Crystal & Symmetry & Functional & V/N [Å³/atom] \\
\hline
CsH2As & Amm2 & DFT (LDA) & 20.4 \\
NbTa2Mo6 & P-31m & PET-OMat-S (machine-learned potential) & 16.5 \\